* Ni5In4Sn3 in No. 107: GGA-PBE enthalpy of formation -0.18 eV atom⁻¹
* aluminium vanadate in No. 65: GW (G0W0 from PBEsol) theoretical E_gap 1.48 eV
* Zn6S5Se in No. 115, uniaxial [110] strain of +1.5%: GGA-PBEsol V/N 19.8 Å^3/atom
* WS2, sheet, +2% uniaxial strain in its plane, at right angles to a shortest lattice vector: GGA-PBE (remark: without LO-TO splitting) top zone-centre optical mode 424 cm⁻¹
* TlGaBi2 in P4/mmm, +1% biaxial strain in the (001) plane: PET-OMAD-S (machine-learned potential) ΔE vs. the undeformed cell 0.635 meV atom⁻¹, average in-plane stress (tensile positive) 0.372 GPa
* Fe2Co4AgSi in No. 166: PET-OMat-S (machine-learned potential) VRH shear modulus G 76.81 GPa, modulus of elasticity (Hill average) 202.2 GPa, second-order elastic constant C11 319.4 GPa, second-order elastic constant C12 132.7 GPa, second-order elastic constant C13 105.9 GPa, second-order elastic constant C33 320.9 GPa
* CrTiNbN3 in No. 164, P-3m1 ordered phase, 0% dissimilar pairs: GGA-PBE theoretical E_gap 0.00 eV
* cubic SrF2 in Fm-3m: GGA-PBE (remark: doubtful) hole effective mass (harmonic mean over directions) 2.187 m_0